Calculated properties

RuPtNi2 in P4/mmm, (110) surface, 7.4 Å film
functional: DFT-r2SCAN
work function Φ: 5.1 eV

Co$_2$Ge$_4$Hf$_3$ in #12, (010) surface, 7.9 Å film
functional: DFT-PBEsol
work function Φ: 4.5 eV

Ni$_2$SnZr in #194, (11$\bar{2}$0) surface, 10.6 Å film
functional: DFT-r2SCAN
work function Φ: 4.4 eV

InNSc$_2$ in #194, (10$\bar{1}$0) surface, 11.2 Å film
functional: DFT (LDA)
work function Φ: 2.8 eV

AlCu$_3$Ni in #160, (11$\bar{2}$0) surface, 6.5 Å film
functional: DFT-r2SCAN
work function Φ: 4.4 eV

CaPbZn in #186, (10$\bar{1}$0) surface, 12.2 Å film
functional: DFT-HSE06
remark: doubtful
work function Φ: 4.0 eV

C$_4$VWZr$_2$ in #160, (11$\bar{2}$0) surface, 6.3 Å film
functional: HSE12s
work function Φ: 3.6 eV

LaO in #217, (001) surface, 11.1 Å film
functional: TM
work function Φ: 2.5 eV